Calculated properties

Q: What does r2SCAN give for Cs2BaCd2S4 (space group C2/m)?
A: The volume is 32.5 Å³ per atom.

Q: What does rVV10 give for I<sub>S</sub> (site 1 of 3) in Ga<sub>4</sub>TeS<sub>3</sub> (space group Cm) (1 of 12 replaced)?
A: The substitution energy is 1.35 eV.

Q: What does r2SCAN give for the (110) surface of Co<sub>2</sub>PtNiAl<sub>2</sub> (space group P4mm) (5.9 Å thick film)?
A: The density of states within about 0.2 eV of the Fermi level is 0.681 states/eV per atom, the spin polarisation near the Fermi level is -30.62 % and the largest spin moment on one atom is 1.874 μB.

Q: What does PBEsol give for MnFe2Pt8 (space group C2/m)?
A: The net magnetic moment is 1.05 μB per atom.

Task: estimate the PBEsol result for vanadium on the Ir site (site 2 of 2) in TaIr (space group Pmma) (dopant: V, 8.33%).
Answer: density of states within about 0.4 eV of the Fermi level 0.763 states/eV per atom

Task: estimate the TM result for V<sub>3</sub>Au<sub>2</sub> (space group I4/mmm).
Answer: density of states within about 0.2 eV of the Fermi level 0.800 states/eV per atom

Q: What does HSE06 give for strontium scandate (space group Cmcm)?
A: The lattice constant a is 3.176 Å, the lattice constant b is 10.44 Å and the lattice constant c is 10.58 Å.

Q: What does HSE06 give for Sc2HfN3 (space group P-3m1)?
A: The density of states within about 0.4 eV of the Fermi level is 0.149 states/eV per atom.

Q: What does HSE06 give for MnSn<sub>4</sub>Se<sub>5</sub> (space group I4)?
A: The calculated band gap is 0.65 eV.

Task: estimate the r2SCAN+SOC result for a neutral Pt interstitial in SrPt4ZnSb (space group P-1) (42-atom cell).
Answer: density of states within about 0.4 eV of the Fermi level 0.320 states/eV per atom

Q: What does LDA give for the (111) surface of L12 Fe<sub>3</sub>Ni (4.0 Å thick film)?
A: The work function is 4.78 eV.

Q: What does optPBE-vdW give for HfTi<sub>4</sub>Te<sub>10</sub> (space group P-3m1)?
A: The density of states within about 0.4 eV of the Fermi level is 0.516 states/eV per atom.

Task: estimate the optB86b-vdW result for YRuIrSi2 (space group I-4m2).
Answer: density of states within about 0.4 eV of the Fermi level 0.352 states/eV per atom

Q: What does rev-vdW-DF2 give for SbPS<sub>3</sub> (space group Pmn2<sub>1</sub>)?
A: The formation energy is -0.22 eV per atom.

Q: What does r2SCAN give for the (010) surface of Ti3B4 (space group Immm) (6.5 Å film)?
A: The density of states within about 0.2 eV of the Fermi level is 0.652 states/eV per atom.

Task: estimate the r2SCAN result for vanadium on the Nb site in NbMo<sub>7</sub> (space group P4/mmm) (1 of 4 replaced).
Answer: substitution energy -0.02 eV

Task: estimate the PBEsol result for a neutral N vacancy (next to 6 Hf) in Hf6TiN7 (space group R-3) (28-atom cell, from the pure elements) (remark: doubtful).
Answer: formation energy 3.38 eV

Task: estimate the HISS result for the (010) surface of Ag<sub>2</sub>Cu<sub>7</sub>Al<sub>3</sub> (space group Imm2) (16.6 Å thick film) (remark: doubtful: it includes the strain energy of another functional's geometry).
Answer: surface energy 1.62 J/m²

Q: What does HSE06 give for Zr<sub>4</sub>Pt<sub>2</sub>Pd<sub>2</sub>Al<sub>3</sub>Ga (space group Imm2)?
A: The density of states within about 0.4 eV of the Fermi level is 0.506 states/eV per atom.

Task: estimate the MACE-MPA-0+D3(BJ) (machine-learned potential) result for BiSb3P4S4 (space group P1) (remark: doubtful: it relaxed to a cell whose proportions differ from the given one's by over 8%).
Answer: volume 24.2 Å³ per atom

Q: What does r2SCAN give for the (100) surface of Zr<sub>2</sub>PdGe<sub>2</sub> (space group P4/mbm) (13.2 Å thick film)?
A: The density of states within about 0.2 eV of the Fermi level is 0.572 states/eV per atom.

Q: What does LDA give for Cd substituting for Co in delafossite PdCoO2 (space group R-3m) (1 in 7) (remark: doubtful)?
A: The density of states within about 0.4 eV of the Fermi level is 0.700 states/eV per atom.

Task: estimate the HSE06+D3(BJ) result for a sheet of Pd2GeO6 (space group C2/m) (2 layers).
Answer: ionization potential 9.31 eV

Q: What does mBEEF give for the (11-20) surface of LiBaBi (space group P6<sub>3</sub>/mmc) (9.9 Å thick film)?
A: The calculated band gap is 0.74 eV.

Q: What does MACE-MPA-0 (machine-learned potential) give for Pb<sub>3</sub>Zr<sub>2</sub>SnO<sub>9</sub> (space group Cm)?
A: The formation energy is -2.25 eV per atom.

Task: estimate the SevenNet-l3i5 (machine-learned potential) result for CaZn<sub>2</sub>Bi<sub>2</sub> (space group P-3m1).
Answer: elastic constant C44 6.67 GPa, Poisson's ratio (Hill average) 0.410, longitudinal speed of sound in a polycrystal 2.461 km/s, transverse speed of sound in a polycrystal 0.960 km/s and elastic Debye temperature 106.2 K

Q: What does vdW-DF-C09 give for Sn substituting for Se (site 1 of 2) in ε-InSe (space group P-6m2) (1 in 16) (remark: doubtful: the moment doesn't fit the electron count, so bands are partly filled on this k-mesh)?
A: The net spin moment of the cell is 1.705 μB and the largest spin moment on one atom is 0.602 μB.

Q: What does HSE06 give for Mg<sub>Rh</sub><sup>×</sup> in Mg<sub>4</sub>Rh<sub>2</sub>Ag<sub>3</sub> (space group P-3m1) (supercell size: 36 atoms)?
A: The density of states within about 0.4 eV of the Fermi level is 0.248 states/eV per atom.

Q: What does SevenNet-l3i5 (machine-learned potential) give for Mg<sub>2</sub>Rh<sub>2</sub>Al (space group P4/mbm)?
A: The bulk modulus is 117 GPa.

Q: What does PBEsol give for Ti<sub>4</sub>Ru<sub>5</sub>Ga (space group P4/mmm)?
A: The density of states within about 0.4 eV of the Fermi level is 0.318 states/eV per atom.

Q: What does HSE06 give for Co substituting for Ru in Ru2PtGa3 (space group P4/mmm) (1 in 8) (remark: doubtful)?
A: The substitution energy is 0.94 eV.

Q: What does HSE06+D3(BJ) give for Sb<sub>As</sub> in AsP<sub>3</sub> (space group Cm) (1 of 12 replaced)?
A: The calculated gap between filled and empty levels is 0.000 eV.